DFT results

1. Cu2Sc2STe3 (C2), +1% biaxial strain in the (100) plane: hybrid DFT (HSE06) calculated band gap 0.48 eV
2. Ta3Zr2CN4 (P3m1): DFT (r2SCAN) formation energy -1.16 eV per atom
3. Zr3Ti3Ge2As (P-62m), +2% biaxial strain in the (0001) plane: DFT (PBEsol) density of states within about 0.2 eV of the Fermi level 0.394 states/eV per atom, mean in-plane stress, positive in tension 4.537 GPa
4. Ti4CN2O (P2/m): DFT (PBEsol) volume 9.5 Å³ per atom
5. Ti2Pt2GeSi (R3m): GW (G0W0 from r²SCAN) calculated smallest direct gap 1.807 eV
6. RaMgPH (P3m1), +0.5% biaxial strain in the (0001) plane: HSEsol calculated band gap 2.58 eV
7. Cu2CdSnSeTe3 (Cm): HISS volume 28.6 Å³ per atom
8. CaAuP (P63/mmc): DFT (r2SCAN) shear modulus (Hill average) 39.07 GPa, Young's modulus (Hill average) 100.3 GPa, elastic constant C11 171.4 GPa, elastic constant C12 81.55 GPa, elastic constant C13 35.92 GPa, elastic constant C33 96.12 GPa
9. Hf2SnPbO8 (C2): DFT (r2SCAN) (remark: doubtful) hole mass (harmonic mean over directions) 2.605 m_e
10. Sn4Cd2SeTe5 (P3m1), on the lattice of Sn4Ge2SeTe5: TASK density of states within about 0.4 eV of the Fermi level 0.105 states/eV per atom
11. Rb5KO2Te (P4/mmm): mBEEF electron effective mass 0.46 electron masses
12. CaY2F8 (C2/m): B3LYP bulk modulus 59 GPa